First-principles data

Cs2CeCl6 (P-3m1) | r2SCAN | magnetization M 0.00 μB/atom
PtTa2Se7 (C2/m) | r2SCAN | magnetization M 0.00 μB/atom
Li2CaAs2 (I4/mmm) | HSEsol | magnetization M 0.00 μB/atom
Rb2AgAuC4 (I4/mmm) | r2SCAN | magnetization M 0.00 μB/atom
SrAg2SiS4 (I-42m) | HSE06 | magnetization M 0.00 μB/atom
TiBe2C2 (P-3m1) | r2SCAN+rVV10 | magnetization M 0.00 μB/atom
CdAsP (P4122) | r2SCAN+rVV10 | magnetization M 0.00 μB/atom
lead molybdenum sulfide Chevrel phase | r2SCAN (remark: the magnetic order is undecided) | magnetization M 0.11 μB/atom
CsAg2As (I4_1/amd) | HSEsol | magnetization M 0.00 μB/atom
neighborite (sodium magnesium trifluoride) | r2SCAN+rVV10 | magnetization M 0.00 μB/atom
CaPtSi3 (I4mm) | PBE | magnetization M 0.00 μB/atom
CsFe2OCl5 (C2/m) | r2SCAN+U+rVV10 | magnetization M 0.00 μB/atom
Cs3LaCl6 (P21/c) | PBE | magnetization M 0.00 μB/atom
GdCoSi2 (Cmcm) | r2SCAN | magnetization M 0.00 μB/atom
KMnP (P4/nmm) | r2SCAN+rVV10 | magnetization M 0.00 μB/atom
LiCaPb2 (Fm-3m) | r2SCAN | magnetization M 0.00 μB/atom